Computed values

formula & space group & theory & result \\
\hline
Zr$_8$Co$_2$N & #12 & r2SCAN & elastic stiffness constant C$_{11}$ 185 GPa; elastic stiffness constant C$_{12}$ 60.6 GPa; elastic stiffness constant C$_{13}$ 77.4 GPa; elastic stiffness constant C$_{22}$ 218 GPa; elastic stiffness constant C$_{23}$ 87.7 GPa; elastic stiffness constant C$_{33}$ 173 GPa \\
potassium tetrabromoindate (KInBr$_4$) & #52 & r2SCAN+rVV10 & elastic stiffness constant C$_{11}$ 27.2 GPa; elastic stiffness constant C$_{12}$ 10.1 GPa; elastic stiffness constant C$_{13}$ 9.0 GPa; elastic stiffness constant C$_{22}$ 20.3 GPa; elastic stiffness constant C$_{23}$ 7.8 GPa; elastic stiffness constant C$_{33}$ 24.1 GPa \\
KCoO$_2$ & #122 & r2SCAN+U & elastic stiffness constant C$_{11}$ 139 GPa; elastic stiffness constant C$_{12}$ 41.3 GPa; elastic stiffness constant C$_{13}$ 45.2 GPa; elastic stiffness constant C$_{33}$ 62.2 GPa; elastic stiffness constant C$_{44}$ 33.4 GPa; elastic stiffness constant C$_{66}$ 17.1 GPa \\
C24H20N2O12 & P-1 & r2SCAN+rVV10 & elastic stiffness constant C$_{11}$ 20.0 GPa; elastic stiffness constant C$_{12}$ 13.0 GPa; elastic stiffness constant C$_{13}$ 16.0 GPa; elastic stiffness constant C$_{22}$ 137 GPa; elastic stiffness constant C$_{23}$ 20.6 GPa; elastic stiffness constant C$_{33}$ 28.7 GPa \\
NiV$_3$(PO$_4$)$_6$ & #1 & r2SCAN+U & elastic stiffness constant C$_{44}$ 43.9 GPa; elastic stiffness constant C$_{55}$ 29.8 GPa; elastic stiffness constant C$_{66}$ 48.7 GPa; elastic stiffness constant C$_{14}$ 5.7 GPa; elastic stiffness constant C$_{15}$ 3.9 GPa; elastic stiffness constant C$_{16}$ 6.6 GPa \\
diindium trisulfide (In$_2$S$_3$) & #11 & r2SCAN & elastic stiffness constant C$_{11}$ 57.0 GPa; elastic stiffness constant C$_{12}$ 23.9 GPa; elastic stiffness constant C$_{13}$ 7.4 GPa; elastic stiffness constant C$_{22}$ 84.4 GPa; elastic stiffness constant C$_{23}$ 15.4 GPa; elastic stiffness constant C$_{33}$ 59.2 GPa \\
NiTiO3 & P1 & r2SCAN+U & elastic stiffness constant C$_{11}$ 340 GPa; elastic stiffness constant C$_{12}$ 135 GPa; elastic stiffness constant C$_{13}$ 156 GPa; elastic stiffness constant C$_{22}$ 291 GPa; elastic stiffness constant C$_{23}$ 128 GPa; elastic stiffness constant C$_{33}$ 348 GPa \\
Y$_2$PdCuAl$_4$ & #38 & r2SCAN & elastic stiffness constant C$_{11}$ 156 GPa; elastic stiffness constant C$_{12}$ 91.8 GPa; elastic stiffness constant C$_{13}$ 36.1 GPa; elastic stiffness constant C$_{22}$ 175 GPa; elastic stiffness constant C$_{23}$ 71.6 GPa; elastic stiffness constant C$_{33}$ 144 GPa \\
BaCaGa & #107 & r2SCAN & elastic stiffness constant C$_{11}$ 43.5 GPa; elastic stiffness constant C$_{12}$ 12.1 GPa; elastic stiffness constant C$_{13}$ 13.5 GPa; elastic stiffness constant C$_{33}$ 28.5 GPa; elastic stiffness constant C$_{44}$ 14.0 GPa; elastic stiffness constant C$_{66}$ 22.1 GPa \\
NaSmCoWO$_6$ & #4 & r2SCAN+U & elastic stiffness constant C$_{44}$ 69.0 GPa; elastic stiffness constant C$_{55}$ 65.8 GPa; elastic stiffness constant C$_{66}$ 66.1 GPa; elastic stiffness constant C$_{15}$ 4.8 GPa; elastic stiffness constant C$_{25}$ -2.7 GPa; elastic stiffness constant C$_{35}$ 8.4 GPa \\
C$_{26}$H$_{16}$CuN$_4$O$_4$ & #2 & r2SCAN+rVV10 & elastic stiffness constant C$_{44}$ 6.2 GPa; elastic stiffness constant C$_{55}$ 15.6 GPa; elastic stiffness constant C$_{66}$ 25.6 GPa; elastic stiffness constant C$_{14}$ 2.9 GPa; elastic stiffness constant C$_{15}$ 8.1 GPa; elastic stiffness constant C$_{16}$ -12.9 GPa \\
WNi$_6$Ag & #123 & r2SCAN & elastic stiffness constant C$_{11}$ 301 GPa; elastic stiffness constant C$_{12}$ 178 GPa; elastic stiffness constant C$_{13}$ 173 GPa; elastic stiffness constant C$_{33}$ 295 GPa; elastic stiffness constant C$_{44}$ 120 GPa; elastic stiffness constant C$_{66}$ 133 GPa \\